Within HSE06-D3(BJ)//r²SCAN+rVV10, the reaction MoOF4 → MoOF3* + F* (opening one of the surface's Si-O bonds) on amorphous SiO$_{2}$ with 4.1 OH/nm² (surface cell area 1.45 nm²) (remark: not checked against measurements; one patch of a glass that a learned potential made; the slab has a lower form) is found to have a ΔE, separated reactants → adsorbed products of -1.36 eV.

anatase TiO2 with 1 Be for Ti and 1 O vacancy in 12 formula units (lowest arrangement found, stress-free, space group Cm, the ideal anatase cell's axes a ≤ b, single domain at 0 K and fixed strain) was studied in GGA-PBEsol (remark: the same calculation in r2SCAN+rVV10 missed its lab check), where its secant permittivity along a between ±1 MV/cm equals 48.1, its field-induced polarization along a at 1 MV/cm equals 4.17 μC/cm² and its energy stored per unit volume at 1 MV/cm in the a direction equals 2.06 J/cm³.

gaseous Mg(NH2)(NEtMe) (name: amido(ethylmethylamido)magnesium) was studied in ωB97M-V//ωB97X-D3(BJ), where its cation relaxation energy (E$_{relaxed}$ − E$_{neutral}$ geometry) equals -0.24 eV.

Within ωB97M-V//r²SCAN+rVV10, the ligand transfer F* + Sn(acac)2 → acac* + SnF(acac), which hands acac to a top La atom (originally bonded to 9 F) on LaF3(0001) (1.33 nm² cell) (remark: r2SCAN+rVV10 missed its lab check on barriers; a higher saddle may lie on the way; a lower path may exist; the saddle covers only a later part of the step) is found to have a forward activation barrier starting from the adsorbed reactant of 0.73 eV and an energy of the TS referenced to the separated reactants of -0.89 eV.

a 3-layer stack of MoSe2 in AbA BcB CbC stacking (sites lettered from the bottom, anions in capitals) was studied in r²SCAN+rVV10 (remark: not checked against measurements), where its fraction of the CBM state localized on layer 2 from the bottom equals 46 % and its fraction of the CBM state localized on layer 3 from the bottom equals 25 %.

Within ωB97M-V/SMD//B3LYP-D4, the cleavage of the Si–O bond by aqueous F⁻ in the Si(OH)F$_{2}$-OSiH$_{3}$ cluster model of SiO$_{2}$ (plus 3 explicit H2O, etchant conc. 1 M, proceeding associatively on a path other than the lowest found) (remark: this method missed its lab check; rough, as a constrained structure stands in for a saddle) is found to have an activation free energy at 25 °C (largest rise from the reactants or any earlier minimum) of 72.8 kJ mol⁻¹.

the electron-induced heterolysis GeCl(OH) → GeCl⁺ + OH⁻ in the gas phase was studied in ωB97M-V//ωB97X-D3(BJ) (remark: not checked against measurements), where its 0 K thermochemical threshold energy equals 10.04 eV.

Cleavage through a sheet of Se on Co sites in the (0001) plane of Co in P63/mmc (4.78 Se per nm² or 1 per 4 primitive cells of the plane, neutral cell, cut between atomic planes 1.98 Å apart) was studied in GGA-PBEsol, where its largest magnetic moment on any atom after rigid separation by 0.25 Å equals 1.67 μ_B, its largest magnetic moment on any atom after rigid separation by 0.45 Å equals 1.70 μ_B, its largest magnetic moment on any atom after rigid separation by 0.51 Å equals 1.71 μ_B, its largest magnetic moment on any atom after rigid separation by 0.65 Å equals 1.72 μ_B, its largest magnetic moment on any atom after rigid separation by 0.9 Å equals 1.74 μ_B and its largest magnetic moment on any atom after rigid separation by 1.4 Å equals 1.76 μ_B.

Within HSE06-D3(BJ)//r²SCAN+rVV10, the etch step (*Si)2GeCl2 + Cl2(g) → (*Si)GeCl3 + *SiCl (Cl2 breaking the Ge-Si back bond; once the site has reacted with 1 Cl2) on Si$_{0.5}$Ge$_{0.5}$(100)-(2×1), with one Cl on each dimer atom (initial bond lengths at one Ge site: Ge–Cl 2.14 and 2.24 Å, Ge–Si 2.37 and 2.46 Å, cell area 1.22 nm²) (remark: not checked against measurements; includes the strain of a crowded layer; one random arrangement of the alloy) is found to have an adsorption energy E$_{ads}$ prior to reaction, with negative values for exothermic adsorption of -0.22 eV and a reaction energy relative to the separated reactants of -2.38 eV.

Within r²SCAN, Be-substituted InGaZnO$_{4}$ (R3m, 25% of the Zn sublattice, 3.1×10²¹ cm⁻³) (non-SOC calculation, crystal with distinct Ga and Zn layers, ordered array of charge-neutral dopants, undoped lattice constants from r2SCAN) (remark: the same calculation in HSE06 missed its lab check) is found to have a calculated change in E$_{g}$ with doping (host-like valence edge to host-like conduction edge) of 0.210 eV.

Within ωB97X-D3(BJ), the transition state of the gas-phase reaction HfCpCl3 + Si(OH)(NH2)3 → Hf(OSi(NH2)3)CpCl2 + HCl (singlet path; second reactant: a molecular model of a silanol on nitride; surface modeled: silicon nitride) (remark: another of the model's groups binds in the highest saddle, which may lie too low) is found to have a magnitude of ν$_{imag}$ of 115 cm⁻¹, an internuclear distance R(Hf–N) of the additional bond between the two reactant fragments of 2.37 Å, a Mayer bond order (MBO) of the additional Hf–N bond linking the reactants of 0.45 and a Hirshfeld group charge Q of the atoms originating from the first reactant of -0.07 e.

A Ga atom (bonded to 4 O; to 5 O without the defect; 3.43 Å from the defect) at an O vacancy holding one H (charge +1; as H on metal; the missing O was bonded to 1 In, 1 Ga and 1 Zn; nearest metals In at 1.7 Å, Ga at 2.1 Å, Zn at 2.2 Å, Zn at 2.8 Å and Ga at 3.0 Å) in amorphous InGaZnO4 (cooled at 3 K/ps) was studied in LAK on r²SCAN geometries (remark: such values missed their lab check; a learned potential made the glass), where its ⁷¹Ga quadrupolar coupling constant C_Q equals -10.7 MHz.

the splitting of surface-bound SiI$_{2}$N(C(CH$_{3}$)(NCH$_{3}$))(CH$_{3}$) into surface-bound SiIN(C(CH$_{3}$)(NCH$_{3}$))(CH$_{3}$) and one iodine adatom on the CoSi(100) face terminated by both cobalt and silicon was studied in rev-vdW-DF2 (remark: not checked against measurements; an adsorbate has partly split; close to its periodic image, so may depend on the cell's size), where its reaction energy with each species adsorbed separately equals -0.31 eV.

Within PBEsol (partly with r²SCAN force constants) + T-matrix and Boltzmann transport, Zr$_{In}$ in bixbyite In$_{2}$O$_{3}$ (In site with C2 symmetry, charge state +1, free-carrier scattering neglected, defect concentration 1 × 10²⁰ cm⁻³) (remark: the same calculation in r2SCAN missed its lab check on dopants that give free carriers; the defect's scattering is probably a little low) is found to have a mean defect-induced phonon scattering rate at 0.5 THz of 0.0042 ns⁻¹, a mean defect-induced phonon scattering rate at 1 THz of 0.074 ns⁻¹, a mean defect-induced phonon scattering rate at 1.5 THz of 0.40 ns⁻¹, a mean defect-induced phonon scattering rate at 2 THz of 1.5 ns⁻¹, a mean defect-induced phonon scattering rate at 3 THz of 11 ns⁻¹ and a mean defect-induced phonon scattering rate at 4 THz of 15 ns⁻¹.

Interstitial H diffusion in ZrSi$_{2}$ in Cmcm ((010) in-plane diffusion, highest-lying saddle configuration, hydrogen neighboured by 2 Si and 1 Zr) was studied in r²SCAN, where its QTAIM atomic charge q(H) equals -0.66 e and its hydrogen atomic volume V from Bader partitioning equals 5.1 Å³.

a free-standing (001) film of 2 cation layers cut from polar orthorhombic (Pca21) HfO2 (polar axis c, with 1 × (F⁻ added on the positive face and O replaced by F on the negative face) per 26 Å² cell, faces named by its polarization as cut) was studied in LDA on r²SCAN+rVV10 geometries (remark: not checked against measurements), where its polymorph energy of the bulk from which the slab was cut, measured from the monoclinic (P21/c) bulk equals 48.6 meV per cation.